According to r2SCAN+rVV10//rev-vdW-DF2, the reaction SiH3F* → SiH3* + F* on Si-terminated CoSi2(111) (remark: the same calculation in rev-vdW-DF2 missed its lab check) has an intrinsic activation energy of the surface step, from the adsorbed reactant of 0.81 eV and a saddle-point energy with respect to the gaseous reactant of 0.55 eV.